Simulation summary

Calculations on diffusion of the pair of substitutional C and a vacancy on Si sites along the Σ11 (113)[1-10] symmetric tilt grain boundary in fluorite NiSi2 with RPBE (remark: not checked against measurements; the defect's lowest form includes an antisite, and might come apart) yield a segregation energy relative to the same defect in bulk NiSi2 (negative = favourable) of -1.83 eV. Calculations on diffusion of the interstitial C along the coincidence interface of Si-terminated NiSi2(111) with Ti-terminated TiN(111) (7:12 heterointerface supercell, azimuthal angle 10.9°, misfit strain of -2.8% and -2.8% accommodated in TiN) with PBEsol (remark: the same calculation in r2SCAN missed its lab check; an idealized interface) yield a segregation energy relative to the same defect in bulk NiSi2 (negative = favourable) of -2.24 eV.